a single H adatom on Cu(110) by transition-state theory on PBEsol with r2SCAN+rVV10's prefactor (remark: the same calculation in r2SCAN+rVV10 missed its lab check on barriers; only a scale, as the barrier is under 3 kT) => jump rate per path along the easiest diffusion direction at 400 °C 2.2e+12 s⁻¹
isolated Ag adatom on O-terminated TiN(111) (a full O monolayer in place of the next N layer) by transition-state theory on r2SCAN+rVV10 (remark: this method missed its lab check on barriers; an idealized termination; only a scale, as the barrier is under 3 kT) => jump rate per path along the easiest diffusion direction at 100 °C 9.3e+10 s⁻¹, jump rate per path along the easiest diffusion direction at 250 °C 1.9e+11 s⁻¹, jump rate per path along the easiest diffusion direction at 400 °C 2.8e+11 s⁻¹
isolated Ru adatom on Rh(111) covered with 0.25 ML of C by transition-state theory on PBEsol (remark: not checked against measurements; the search for paths was incomplete; the adatom is metastable, as it's lower once it enters or rearranges the surface; the added element's arrangement is assumed; the prefactor is assumed, and may be tenfold off) => jump rate per path along the easiest diffusion direction at 25 °C 2.6e-20 s⁻¹, jump rate per path along the easiest diffusion direction at 100 °C 1.1e-13 s⁻¹, jump rate per path along the easiest diffusion direction at 250 °C 3.9e-06 s⁻¹, jump rate per path along the easiest diffusion direction at 400 °C 0.065 s⁻¹
a single Nb adatom on bare θ-TaN(0001), ending in Ta by transition-state theory on r2SCAN+rVV10 with rev-vdW-DF2's prefactor (remark: this method missed its lab check on barriers; the program warned about an electronic state; the slab's magnetism may be an artefact; only a scale, as the barrier is under 3 kT) => jump rate per path along the easiest diffusion direction at 400 °C 9.5e+10 s⁻¹
a single Mo adatom on Ir(111) under 3% of biaxial tension by transition-state theory on PBEsol with r2SCAN+rVV10's prefactor (remark: not checked against measurements) => jump rate per path along the easiest diffusion direction at 25 °C 50 s⁻¹, jump rate per path along the easiest diffusion direction at 100 °C 7500 s⁻¹, jump rate per path along the easiest diffusion direction at 250 °C 2.3e+06 s⁻¹, jump rate per path along the easiest diffusion direction at 400 °C 5.6e+07 s⁻¹
Cu monomer on a monolayer of Pt strained pseudomorphically to Ru(0001) by transition-state theory on r2SCAN+rVV10 (remark: not checked against measurements; the added element's arrangement is assumed; only a scale, as the barrier is under 3 kT) => jump rate per path along the easiest diffusion direction at 400 °C 1.9e+11 s⁻¹
a single Mo adatom on Ag(110) by transition-state theory on PBEsol with r2SCAN+rVV10's prefactor (remark: the same calculation in r2SCAN+rVV10 missed its lab check on barriers; the adatom is metastable, as it's lower once it enters or rearranges the surface; the prefactor is assumed, and may be tenfold off) => jump rate per path along the easiest diffusion direction at 25 °C 2e+09 s⁻¹, jump rate per path along the easiest diffusion direction at 100 °C 8.7e+09 s⁻¹, jump rate per path along the easiest diffusion direction at 250 °C 4.7e+10 s⁻¹, jump rate per path along the easiest diffusion direction at 400 °C 1.2e+11 s⁻¹
a single Mg adatom on Si(111), with one CH3 on each top Si atom by transition-state theory on PBEsol (remark: the same calculation in r2SCAN+rVV10 missed its lab check on barriers; the prefactor is assumed, and may be tenfold off; only a scale, as the barrier is under 3 kT) => jump rate per path along the easiest diffusion direction at 25 °C 5.5e+12 s⁻¹, jump rate per path along the easiest diffusion direction at 100 °C 7.1e+12 s⁻¹, jump rate per path along the easiest diffusion direction at 250 °C 1e+13 s⁻¹, jump rate per path along the easiest diffusion direction at 400 °C 1.3e+13 s⁻¹
a single Co adatom on Ti(0001) by transition-state theory on RPBE with PBEsol's prefactor (remark: the same calculation in r2SCAN+rVV10 missed its lab check on barriers; functionals disagree on its spin) => jump rate per path along the easiest diffusion direction at 25 °C 5.3e+08 s⁻¹, jump rate per path along the easiest diffusion direction at 100 °C 3e+09 s⁻¹, jump rate per path along the easiest diffusion direction at 250 °C 2.2e+10 s⁻¹, jump rate per path along the easiest diffusion direction at 400 °C 6.5e+10 s⁻¹
a single Mo adatom on Mo(110) with Ti in a quarter of its top layer by transition-state theory on r2SCAN+rVV10 (remark: not checked against measurements; the added element's arrangement is assumed) => jump rate per path along the easiest diffusion direction at 25 °C 1.2e-07 s⁻¹, jump rate per path along the easiest diffusion direction at 100 °C 0.00094 s⁻¹, jump rate per path along the easiest diffusion direction at 250 °C 25 s⁻¹, jump rate per path along the easiest diffusion direction at 400 °C 7000 s⁻¹
individual silver atom on otherwise adsorbate-free NiSi(010) (Pnma indexing, smallest lattice constant b) by transition-state theory on rev-vdW-DF2 with r2SCAN+rVV10's prefactor (remark: the same calculation in r2SCAN+rVV10 missed its lab check on barriers; the thin slab distorts; the surface is metastable, as it has a lower form) => jump rate per path along the easiest diffusion direction at 25 °C 2.5e+08 s⁻¹, jump rate per path along the easiest diffusion direction at 100 °C 1.5e+09 s⁻¹, jump rate per path along the easiest diffusion direction at 250 °C 1.2e+10 s⁻¹, jump rate per path along the easiest diffusion direction at 400 °C 3.7e+10 s⁻¹
a single H adatom on monolayer MoS2 by transition-state theory on HSE06//r2SCAN+rVV10 with r2SCAN+rVV10's prefactor (remark: the same calculation in r2SCAN+rVV10 missed its lab check on barriers) => jump rate per path along the easiest diffusion direction at 25 °C 460000 s⁻¹, jump rate per path along the easiest diffusion direction at 100 °C 1.5e+07 s⁻¹, jump rate per path along the easiest diffusion direction at 250 °C 8.3e+08 s⁻¹, jump rate per path along the easiest diffusion direction at 400 °C 8.1e+09 s⁻¹
a single Fe adatom on Ni(111) by transition-state theory on RPBE (remark: the same calculation in r2SCAN+rVV10 missed its lab check on barriers) => jump rate per path along the easiest diffusion direction at 25 °C 7.1e+10 s⁻¹
single H adatom on bare rutile TiO2(110) by transition-state theory on rev-vdW-DF2 (remark: the same calculation in r2SCAN+rVV10 missed its lab check on barriers; depends on the slab's thickness; the prefactor is assumed, and may be tenfold off) => jump rate per path along the easiest diffusion direction at 25 °C 1.4e-06 s⁻¹, jump rate per path along the easiest diffusion direction at 100 °C 0.0099 s⁻¹, jump rate per path along the easiest diffusion direction at 250 °C 260 s⁻¹, jump rate per path along the easiest diffusion direction at 400 °C 77000 s⁻¹
lone Ir ad-atom directly on TaC(100), with no layer in between by transition-state theory on rev-vdW-DF2 with r2SCAN+rVV10's prefactor (remark: the same calculation in r2SCAN+rVV10 missed its lab check on barriers) => jump rate per path along the easiest diffusion direction at 25 °C 90 s⁻¹, jump rate per path along the easiest diffusion direction at 100 °C 7700 s⁻¹, jump rate per path along the easiest diffusion direction at 250 °C 1.2e+06 s⁻¹, jump rate per path along the easiest diffusion direction at 400 °C 2e+07 s⁻¹
isolated Cu adatom on Ta(110) with 25% Pd in the top layer by transition-state theory on PBEsol with r2SCAN+rVV10's prefactor (remark: not checked against measurements; the added element's arrangement is assumed) => jump rate per path along the easiest diffusion direction at 25 °C 140000 s⁻¹, jump rate per path along the easiest diffusion direction at 100 °C 3.8e+06 s⁻¹, jump rate per path along the easiest diffusion direction at 250 °C 1.7e+08 s⁻¹, jump rate per path along the easiest diffusion direction at 400 °C 1.4e+09 s⁻¹
isolated Cu adatom on Co(0001) covered with 0.25 ML of C by transition-state theory on r2SCAN+rVV10 with RPBE's prefactor (remark: not checked against measurements; the added element's arrangement is assumed) => jump rate per path along the easiest diffusion direction at 25 °C 7.4 s⁻¹, jump rate per path along the easiest diffusion direction at 100 °C 1600 s⁻¹, jump rate per path along the easiest diffusion direction at 250 °C 700000 s⁻¹, jump rate per path along the easiest diffusion direction at 400 °C 2.1e+07 s⁻¹
W/W(100), single adatom by transition-state theory on RPBE with r2SCAN+rVV10's prefactor (remark: the same calculation in r2SCAN+rVV10 missed its lab check on barriers; probably depends on the cell's size) => jump rate per path along the easiest diffusion direction at 25 °C 5.2e-21 s⁻¹, jump rate per path along the easiest diffusion direction at 100 °C 1.9e-14 s⁻¹, jump rate per path along the easiest diffusion direction at 250 °C 6e-07 s⁻¹, jump rate per path along the easiest diffusion direction at 400 °C 0.0086 s⁻¹
a single Mn adatom on bare AlN(10-10) by transition-state theory on rev-vdW-DF2 with r2SCAN+rVV10's prefactor (remark: the same calculation in r2SCAN+rVV10 missed its lab check on barriers; the search for paths was incomplete; a saddle lies slightly off the traced path) => jump rate per path along the easiest diffusion direction at 25 °C 6.8e+06 s⁻¹, jump rate per path along the easiest diffusion direction at 100 °C 9e+07 s⁻¹, jump rate per path along the easiest diffusion direction at 250 °C 1.7e+09 s⁻¹, jump rate per path along the easiest diffusion direction at 400 °C 8.8e+09 s⁻¹
individual silicon adatom on the surface of monolayer 1T-HfS2 by transition-state theory on HSE06//r2SCAN+rVV10 with r2SCAN+rVV10's prefactor (remark: the same calculation in r2SCAN+rVV10 missed its lab check on barriers; the program warned about an electronic state; may depend on the cell and k-mesh) => jump rate per path along the easiest diffusion direction at 25 °C 7600 s⁻¹, jump rate per path along the easiest diffusion direction at 100 °C 470000 s⁻¹, jump rate per path along the easiest diffusion direction at 250 °C 5.2e+07 s⁻¹, jump rate per path along the easiest diffusion direction at 400 °C 7e+08 s⁻¹
lone Zn ad-atom directly on GaN(10-10), with no layer in between by transition-state theory on r2SCAN+rVV10 (remark: this method missed its lab check on barriers) => jump rate per path along the easiest diffusion direction at 25 °C 35 s⁻¹, jump rate per path along the easiest diffusion direction at 100 °C 7400 s⁻¹, jump rate per path along the easiest diffusion direction at 250 °C 3.3e+06 s⁻¹, jump rate per path along the easiest diffusion direction at 400 °C 9.9e+07 s⁻¹
single O adatom on clean tetragonal W2N(001) (β-Mo2N structure) by transition-state theory on RPBE with rev-vdW-DF2's prefactor (remark: the same calculation in r2SCAN+rVV10 missed its lab check on barriers; the surface is metastable, as it has a lower form) => jump rate per path along the easiest diffusion direction at 25 °C 23 s⁻¹, jump rate per path along the easiest diffusion direction at 100 °C 4200 s⁻¹, jump rate per path along the easiest diffusion direction at 250 °C 1.6e+06 s⁻¹, jump rate per path along the easiest diffusion direction at 400 °C 4.5e+07 s⁻¹